DFT results

crystal, symmetry, case, theory, remark, initial-state O 1s core-level binding energy shift relative to the pristine crystal for an atom 1.3 Å from the defect center [eV], initial-state O 1s core-level binding energy shift relative to the pristine crystal for an atom 1.5 Å from the defect center [eV], initial-state O 1s core-level binding energy shift relative to the pristine crystal for an atom 2.3 Å from the defect center [eV], initial-state O 1s core-level binding energy shift relative to the pristine crystal for an atom 2.5 Å from the defect center [eV], initial-state O 1s core-level binding energy shift relative to the pristine crystal for an atom 2.6 Å from the defect center [eV], initial-state O 1s core-level binding energy shift relative to the pristine crystal for an atom 3.0 Å from the defect center [eV]
monoclinic hafnia, "P21/c, no. 14", "Li(i)–Zr(Hf), q = +1", r2SCAN meta-GGA, such values missed their lab check, 0.38, 0.28, 0.23, 0.23, 0.34, 0.24